DFT results

According to HSE06, CsCr$_2$ZrO$_8$ (No. 164) has a calculated smallest direct band-gap energy E$_g$,dir of 0.41 eV.